[DFT-r2SCAN] double perovskite Sr₂MgReO₆ (101) surface, outermost layer O, subsurface SrO and, on the other side, outermost layer Mg, subsurface O: mean surface energy = 1.35 J/m², mean tensile surface stress averaged over directions = -0.7 N/m
[r2SCAN+rVV10] rock-salt ScSb (space group Fm-3m), (100) surface, ending in ScSb over ScSb: work function = 4.33 eV
[DFT-HSE06] Zn₀.₁₃₃Pb₀.₈₆₇Te (space group Fm3̄m), disordered solid solution: calculated band gap = 1.29 eV
[r2SCAN with HSE06 band edges] Sr₂Ge₃O₈ (space group C2/m), vanadium dopant on a germanium site, Wyckoff site 4h, x = 0, y = 0.26, z = 0.5: emission width at 300 K (electron capture at charge +1) = 0.66 eV